crystal & system & method & remark & initial-state Ga 1s binding-energy shift (relative to its element's mean in the defect-free film) [eV] & initial-state Ga 1s binding-energy shift (relative to the same atom without the defect) [eV] \\
\hline
amorphous InGaZnO4 of low density (4.75 g/cm³) & Ga atom (bonded to 4 O; 3.64 Å from the defect) at an O vacancy holding two H (charge 0; as two H on metals; the missing O was bonded to 1 Ga and 2 Zn; nearest metals Ga at 1.8 Å, Zn at 2.0 Å, Zn at 2.8 Å, In at 2.9 Å and Ga at 3.7 Å) & r2SCAN meta-GGA & not checked against measurements; a learned potential made the glass; with the core hole its sign may differ & -0.73 & -0.20 \\